Formula  Symmetry  Case  Functional  Remark  Result
Ir1 Ru1 Y1  #74  -3.6% biaxial strain in the (001) plane, other dimensions held  DFT-PBEsol  -  strain-induced change in total energy 69.99 meV per atom; average in-plane stress (tensile positive) -19.39 GPa
dhcp Al  #194  +2.25% biaxial strain in the (0001) plane  PET-MAD-S 1.6 (machine-learned potential)  -  strain-induced change in total energy 7.404 meV per atom; average in-plane stress (tensile positive) 3.167 GPa
Al1 Ga1 In1 Sb3  #8  -3% uniaxial strain along [001]  DFT (r2SCAN)  -  strain-induced change in total energy 4.611 meV per atom; uniaxial tensile stress (negative in compression) -1.535 GPa
Ta2TiSi3C6  P3m1  +1% biaxial strain in the (11-20) plane  DFT (r2SCAN)  -  strain-induced change in total energy 3.176 meV per atom; average in-plane stress (tensile positive) 4.204 GPa
Ca4 S1 Sb2  #122  +0.5% biaxial strain in the (001) plane  SevenNet-0 (machine-learned potential)  -  strain-induced change in total energy 0.348 meV per atom; average in-plane stress (tensile positive) 0.382 GPa
Ag2 Ba1 Cu1 In1  #107  -1.5% uniaxial strain along [001]  PET-OMat-S (machine-learned potential)  -  strain-induced change in total energy 0.491 meV per atom; uniaxial tensile stress (negative in compression) -0.416 GPa
C28H14Cl2N4  #2  +2.25% biaxial strain in the (001) plane  r2SCAN+D3(BJ)  -  strain-induced change in total energy 0.540 meV per atom; average in-plane stress (tensile positive) 0.342 GPa
In5Ga2PSb6  R3m  +1% biaxial strain in the (0001) plane  MACE-MPA-0+D3(BJ) (machine-learned potential)  -  strain-induced change in total energy 1.804 meV per atom; average in-plane stress (tensile positive) 0.906 GPa
Cr2C  Fddd  -4.5% biaxial strain in the (001) plane  MACE-MPA-0 (machine-learned potential)  -  strain-induced change in total energy 90.29 meV per atom; average in-plane stress (tensile positive) -38.76 GPa
Ruddlesden-Popper Ba4Zr3S10  #139  -3% uniaxial strain along [110]  r2SCAN+SOC  -  strain-induced change in total energy 6.874 meV per atom; uniaxial tensile stress (negative in compression) -2.791 GPa
Al2 Ga3 N4 Sb1  #8  +3% biaxial strain in the (001) plane  DFT-PBEsol  doubtful  strain-induced change in total energy 13.20 meV per atom
ordered GeS0.5Te0.5  #160  +1.5% biaxial strain in the (0001) plane, other dimensions held  MACE-MPA-0 (machine-learned potential)  -  strain-induced change in total energy 3.541 meV per atom; average in-plane stress (tensile positive) 1.493 GPa
ordered Mg0.25Hg0.75S0.5Se0.5  #160  +2% biaxial strain in the (0001) plane  MS-B86bl  -  strain-induced change in total energy 5.673 meV per atom; average in-plane stress (tensile positive) 1.681 GPa
W5Mo  C2/m  +3.6% biaxial strain in the (100) plane, other dimensions held  EAM (force field)  -  strain-induced change in total energy 81.53 meV per atom; average in-plane stress (tensile positive) 20.86 GPa
Co1 Pd5  #155  -3% biaxial strain in the (0001) plane  MEAM (force field)  -  strain-induced change in total energy 38.89 meV per atom; average in-plane stress (tensile positive) -16.42 GPa
L12 TiPd3  -  +2.4% biaxial strain in the (111) plane  hybrid DFT (HSE06)  -  strain-induced change in total energy 19.07 meV per atom; average in-plane stress (tensile positive) 8.124 GPa
TiNbMo5  Fmm2  -1% uniaxial strain along [010]  MACE-MPA-0 (machine-learned potential)  -  strain-induced change in total energy 1.068 meV per atom; uniaxial tensile stress (negative in compression) -2.109 GPa
In3B2As5  Imm2  +3% biaxial strain in the (100) plane, other dimensions held  PET-OMAD-S (machine-learned potential)  -  strain-induced change in total energy 20.80 meV per atom; average in-plane stress (tensile positive) 4.849 GPa
C4 Hf2 Sc1 V1  #10  -1.5% biaxial strain in the (010) plane  DFT (r2SCAN)  doubtful  strain-induced change in total energy 9.017 meV per atom
wurtzite CdS  #186  +3% shear strain between [0001] and [11-20]  DFT (LDA)  -  strain-induced change in total energy 1.025 meV per atom; shear stress τ 0.452 GPa
ordered Hf0.5Zr0.5Fe2  #216  +2% uniaxial strain along [001], other dimensions held  DFT (LDA)  -  strain-induced change in total energy 1.922 meV per atom; uniaxial tensile stress (negative in compression) 3.580 GPa
stannite Cu2ZnSiTe4  #121  +2.4% biaxial strain in the (001) plane  DFT (r2SCAN)  -  strain-induced change in total energy 6.708 meV per atom; average in-plane stress (tensile positive) 1.632 GPa
anti-K2NiF4-type K4OBr2  -  +3% uniaxial strain along [110], other dimensions held  vdW-DF-cx  -  strain-induced change in total energy 2.545 meV per atom; uniaxial tensile stress (negative in compression) 0.834 GPa
Ba2Zn2GeSn  P-6m2  +1.5% uniaxial strain along [0001]  DFT-PBEsol  doubtful  strain-induced change in total energy 1.096 meV per atom
Ba6 S1 Se4  #12  +2% biaxial strain in the (100) plane  DFT-PBEsol  -  strain-induced change in total energy 4.403 meV per atom; average in-plane stress (tensile positive) 0.992 GPa
Ag2HgSnSe4  Pmn21  +2% uniaxial strain along [010]  SOGGA  -  strain-induced change in total energy 1.205 meV per atom; uniaxial tensile stress (negative in compression) 0.740 GPa
Zr3AlN  Cmcm  +0.8% biaxial strain in the (010) plane  SevenNet-0 (machine-learned potential)  -  strain-induced change in total energy 1.113 meV per atom; average in-plane stress (tensile positive) 1.246 GPa
ordered In0.8Ga0.2P0.6As0.4  #44  +2% biaxial strain in the (001) plane, other dimensions held  DFT (r2SCAN)  -  strain-induced change in total energy 8.840 meV per atom; average in-plane stress (tensile positive) 2.698 GPa
ordered Cs0.5Na0.5Br  #129  -0.75% biaxial strain in the (001) plane  PET-OMAD-S (machine-learned potential)  -  strain-induced change in total energy 0.428 meV per atom; average in-plane stress (tensile positive) -0.247 GPa
BeAg2SnSe4  I-42m  +1% biaxial strain in the (001) plane  PET-MAD-S 1.6 (machine-learned potential)  -  strain-induced change in total energy 1.020 meV per atom; average in-plane stress (tensile positive) 0.658 GPa
Co1 Ir2 Pd1 Si2  #156  -3% biaxial strain in the (0001) plane  hybrid DFT (HSE06)  doubtful  strain-induced change in total energy 30.14 meV per atom; average in-plane stress (tensile positive) -11.03 GPa
Ge1 Sc5 Te4  #87  +3% shear strain between [100] and [001]  PET-MAD-S 1.6 (machine-learned potential)  -  strain-induced change in total energy 1.803 meV per atom; shear stress τ 0.774 GPa